Simulation summary

Task: estimate the DFT-r2SCAN result for Cd3Zn4S5Se2 in R3m.
Answer: volume 22.8 Å³ per atom

Task: estimate the HSE06+D3(BJ) result for C6F8O4 in P-1 (at 4.5 GPa) (remark: without LO-TO splitting).
Answer: highest zone-center phonon frequency 1882 cm⁻¹

Q: What does DFT-r2SCAN give for Mg2Pb3S3Se2 in Imm2 (at 6 GPa)?
A: The mean electron effective mass is 0.29 electron masses.

Q: What does DFT-r2SCAN give for CoIn2NiSn2 in R3m?
A: The volume is 19.4 Å³ per atom.

Q: What does PET-OMat-S (machine-learned potential) give for Heusler AlCo2Nb in Fm-3m?
A: The volume is 13.3 Å³ per atom.

Q: What does PET-OMat-S (machine-learned potential) give for Ta4V5 in I4/mmm?
A: The formation energy is 0.04 eV per atom.

Task: estimate the r²SCAN+D3(BJ) result for Cs2O (cesium oxide) in R-3m.
Answer: calculated smallest direct gap 1.992 eV

Q: What does MACE-MPA-0 (machine-learned potential) give for B2 rhodium aluminide?
A: The volume is 13.5 Å³ per atom.